Simulation summary

With DFT-r2SCAN, we obtain for an In atom (bonded to 5 O at 2.07 to 2.21 Å) in amorphous In-Ga-Zn oxide (In:Ga:Zn = 2:1:1) (defect-free, quenched sample 2) (remark: such values missed their lab check, which had only other elements; a learned potential made the glass) a ¹¹⁵In C_Q of -203 MHz and an asymmetry parameter of the nuclear quadrupole interaction of 0.41.

Calculations on tetragonal ZrO2 (P42/nmc) with cation sites 6.25% occupied by Al and O sites 1.56% vacant for compensation and 3.12% vacant uncompensated (stress-free, one quasi-random Zr30Al2O61 cell) with DFT (LDA) (remark: not checked against measurements) yield a minimum pseudocubic lattice parameter of 5.006 angstrom, a length of the middle pseudocubic axis of 5.009 angstrom and a max(a_pc, b_pc, c_pc) of 5.083 angstrom.

With DFT-r2SCAN, we obtain for an O atom (bonded to 3 Ga and 1 Zn; 2.90 Å from the defect) at an O vacancy (charge 0; the missing O was bonded to 3 Ga; nearest metals Ga at 1.6 Å, Ga at 1.8 Å, Ga at 2.4 Å, Zn at 2.7 Å and Ga at 3.5 Å) in amorphous In-Ga-Zn oxide (In:Ga:Zn = 1:2:1) (remark: such values missed their lab check; a learned potential made the glass) a ¹⁷O quadrupolar coupling constant C_Q of 2.83 MHz and an asymmetry parameter of the nuclear quadrupole interaction of 0.62.

Calculations on the reaction of surface-bound H2O with one chlorine adatom that leaves HCl and OH adsorbed on the Mo/N-terminated (001) face of beta-phase Mo2N with harmonic transition-state theory on rev-vdW-DF2 (remark: this method missed its lab check on barriers) yield a lg(k_rev/s⁻¹) at 300 °C, site-normalised, unit coverages of 12.7.

Calculations on gaseous VO(OMe) (name: methoxooxovanadium) with PBE0-D3(BJ)//ωB97X-D3(BJ) (remark: not checked against measurements) yield a first vertical ionization energy of 8.46 eV, a first adiabatic ionization energy of 7.73 eV, a vertical electron affinity EA_v of 1.20 eV, an EA_ad of 1.36 eV and an anion vertical detachment energy of 1.45 eV.

With LC-ωPBE-D3(BJ)/SMD//B3LYP-D4, we obtain for the acidic hydrolysis of Si(OSiH3)3-NHSiH3 (a SiON cluster model) at the Si-N bond by H3O⁺ in aqueous solution (3 further explicit waters, etchant at 1 mol/L, an alternative to the lowest path found, associative path) (remark: this method missed its lab check; ωB97M-V's Si-N barriers are far below those from measured etch rates) an overall free-energy barrier ΔG‡ (25 °C, largest climb from the reactants or any earlier minimum) of 54.5 kJ mol⁻¹.

With ωB97M-V//ωB97X-D3(BJ), we obtain for gaseous MnH⁻ (anion of: manganese monohydride) a lowest-energy spin multiplicity of 6.

With r2SCAN+rVV10, we obtain for Mg-Ta co-doped wurtzite AlN with 4.17% Mg and 2.08% Ta on the cation sites (stress-free, one quasi-random Al45Mg2TaN48 cell, lowest unconstrained path found for polarization reversal in 48 formula units) (remark: not checked against measurements) a switching barrier E_b of 88.7 meV per formula unit.